Computed values

r2SCAN+U run on FeMn2O4 (space group C2/c, no. 15) finished: site moments (Fe) = -3.94 μB
HSE06 + spin-orbit coupling run on Ba5O2P2 (space group Ima2, no. 46) finished: undoped Seebeck coefficient (900 K) = -736 μV/K
r2SCAN + spin-orbit coupling run on CSi (space group P63mc, no. 186), conduction-band electrons finished: Seebeck coefficient at 900 K (doping 1e+18 per cm³) = -642 μV/K, Seebeck coefficient at 900 K (doping 1e+19 per cm³) = -444 μV/K, Seebeck coefficient at 900 K (doping 1e+20 per cm³) = -252 μV/K, Seebeck coefficient at 900 K (doping 1e+21 per cm³) = -90 μV/K
r2SCAN + spin-orbit coupling run on GeMnNi6 (space group P4/mmm, no. 123) finished: magnetic anisotropy constant = -0.41 MJ/m³, magnetic anisotropy energy = -0.033 meV per magnetic atom
HSE06 + spin-orbit coupling run on Au2HfTe3 (space group C2/m, no. 12), p-type carriers finished: Seebeck coefficient at 900 K (doping 1e+18 per cm³) = 54 μV/K
r2SCAN + spin-orbit coupling run on paraelectric P2S6Sn2 finished: undoped conductivity over relaxation time (900 K) = 5.4e-05 ×10¹⁸ per Ω m s
DFT-r2SCAN run on Au4Rh (space group I4/m, no. 87) finished: field gradient Vzz (Au) = 1.95 ×10²¹ V/m², field gradient's asymmetry (Au) = 0.93, quadrupole coupling size (Au) = 25.8 MHz, highest NQR line (Au) = 14.6 MHz
DFT-r2SCAN run on Al3Pt2Ru (space group P4/mmm, no. 123) finished: field gradient Vzz (Pt) = -14.3 ×10²¹ V/m², field gradient's asymmetry (Pt) = 0.00
r2SCAN + spin-orbit coupling run on AuCoLa2N (space group P4/mmm, no. 123) finished: orbital moments (spins along a, La) = -0.011 μB, orbital moments (spins along a, N) = 0.002 μB, orbital moments (spins along b, La) = -0.017 μB, orbital moments (spins along b, N) = 0.002 μB
r2SCAN + spin-orbit coupling run on Bi4In2S9 (space group P-3c1, no. 165), conduction-band electrons (remark: The undoped crystal's own electrons and holes change the coefficient by 10 μV/K or more up to 10¹⁹ per cm³ at 900 K, and the second set's often at heavier doping and lower temperature too. Those values hang on the gap, and on giving electrons and holes the same relaxation time. r2SCAN usually makes a gap too narrow. HSE06 gives these bands a gap of 0.86 eV) finished: highest power factor over relaxation time (with a coefficient of at least 100 microvolt per K, 300 K) = 2.7 ×10¹⁰ W/(m K² s), highest power factor over relaxation time (with a coefficient of at least 100 microvolt per K, 600 K) = 10 ×10¹⁰ W/(m K² s)
r2SCAN + spin-orbit coupling run on CoFe5Ga2 (space group Pbam, no. 55) finished: magnetic anisotropy constant = 0.089 MJ/m³, magnetic anisotropy energy = 0.0089 meV per magnetic atom, magnetic anisotropy field = 0.13 T, magnetic hardness parameter = 0.19, bound on the energy product = 165 kJ/m³
DFT-r2SCAN run on AgAu2Y2 (space group P4/mbm, no. 127), 197Au Mössbauer parameters finished: quadrupole splitting (Au) = 1.86 mm/s, field gradient Vzz (Au) = 17.4 ×10²¹ V/m², field gradient's asymmetry (Au) = 0.24
DFT-r2SCAN run on AsIrLa (space group P63/mmc, no. 194), 193Ir Mössbauer parameters finished: quadrupole splitting (Ir) = 4.46 mm/s, field gradient Vzz (Ir) = 29.0 ×10²¹ V/m², field gradient's asymmetry (Ir) = 0.00
r2SCAN+rVV10 run on Ca2IrSb2 (space group C2/m) finished: field gradient Vzz (Ir) = 11.9 ×10²¹ V/m², field gradient's asymmetry (Ir) = 0.20, quadrupole coupling size (Ir) = 235 MHz, highest NQR line (Ir) = 118 MHz
r2SCAN+U run on AgMo(SO4)2 (space group C2/m) finished: hole mass (at 11° from c) = 4.6 m_e, hole mass (along b) = 11 m_e, hole mass (at 11° from the normal to the bc plane) = 19 m_e
r2SCAN+rVV10 with HSE06 band edges run on F-43m AlP(110) on R3c BiAlO3(11-20) (remark: this method missed its lab check) finished: conduction offset (film less substrate) = 0.59 eV
DFT-r2SCAN run on NiPt5Sb (space group P4/mmm, no. 123) finished: mean Bader charge (Ni) = 0.62 e, mean Bader charge (Pt) = -0.32 e, mean Bader charge (Sb) = 0.98 e
DFT-r2SCAN run on Ga4NiPt2Sr (space group R-3m, no. 166) finished: field gradient Vzz (Pt) = 3.25 ×10²¹ V/m², field gradient's asymmetry (Pt) = 0.00
DFT-r2SCAN run on AuH2Rb (space group I4/mcm, no. 140) finished: quadrupole coupling size (Au) = 1273 MHz, highest NQR line (Au) = 637 MHz
r2SCAN + spin-orbit coupling run on Fe8HfSc3 (space group R3m, no. 160) finished: orbital moments (spins along c, Hf) = -0.051 μB, orbital moments (spins along a, Hf) = -0.053 μB
r2SCAN + spin-orbit coupling run on Y4Fe2InGe4 (space group C2/m) finished: magnetic anisotropy constant = 0.092 MJ/m³, magnetic anisotropy energy = 0.064 meV per magnetic atom, magnetic anisotropy field = 0.89 T, magnetic hardness parameter = 1.31
DFT-r2SCAN run on Co8Pd (space group I4/mmm, no. 139) finished: colour CIELAB (a*) = 0.00, colour CIELAB (b*) = 2, colour CIELAB (C*) = 2
DFT-r2SCAN run on AuBa2Ge3Pt4 (space group P-4m2, no. 115) finished: quadrupole coupling size (Au) = 106 MHz, highest NQR line (Au) = 53.0 MHz
r2SCAN+rVV10 run on NbAs (001) [I41md]/ZrO2 (001) [P42/nmc] interface (remark: this method failed a lab check: work of separation) finished: work of separation = 1.75 J/m²
DFT-r2SCAN run on 4H-SiC/amorphous Ti0.9Ta0.1O2.05 interface (remark: a learned potential made the glass) finished: insulator density = 3.659 g/cm³, insulator's optical permittivity = 4.403
DFT-r2SCAN run on BiGeO6Te (space group P-31c, no. 163) finished: electrons per atom (filled shells, Ge 4p) = 0.9, band centre from the valence band top (filled shells, Ge 4p) = -6.76 eV, electrons per atom (filled shells, Te 5s) = 1.3, band centre from the valence band top (filled shells, Te 5s) = -9.98 eV, electrons per atom (filled shells, Te 5p) = 1.5, band centre from the valence band top (filled shells, Te 5p) = -7.27 eV
DFT-r2SCAN run on AuIn3Pd12 (space group P4/mmm, no. 123), 197Au Mössbauer parameters finished: quadrupole splitting (Au) = 0.11 mm/s, field gradient Vzz (Au) = 1.06 ×10²¹ V/m², field gradient's asymmetry (Au) = 0.00
HSE06 + spin-orbit coupling run on hexagonal Al4C4Si, p-type carriers finished: highest power factor over relaxation time (300 K) = 14 ×10¹⁰ W/(m K² s), highest power factor over relaxation time (600 K) = 28 ×10¹⁰ W/(m K² s), highest power factor over relaxation time (900 K) = 41 ×10¹⁰ W/(m K² s)
r2SCAN+rVV10 run on Cu(NO3)2 (space group P-1) finished: rms displacement at 298 K (Cu, a) = 0.085 Å, rms displacement at 298 K (Cu, b) = 0.101 Å, rms displacement at 298 K (Cu, c) = 0.130 Å, rms displacement at 298 K (N, a) = 0.091 Å, rms displacement at 298 K (N, b) = 0.102 Å, rms displacement at 298 K (N, c) = 0.109 Å
DFT-HSE06 run on Np3O12Tl2Zn (space group C2/m, no. 12) finished: calculated band gap = 2.3 eV
r2SCAN + spin-orbit coupling run on Al5Fe2Ti (space group I4/mmm, no. 139) finished: magnetic anisotropy constant = -0.53 MJ/m³, magnetic anisotropy energy = -0.19 meV per magnetic atom
r2SCAN+rVV10 run on IrS4U (space group P2/m, no. 10) finished: layer ionisation energy = 6.04 eV, layer electron affinity = 5.28 eV, layer thickness between outermost nuclei = 3.05 Å, layer strain when freed = 0.0 %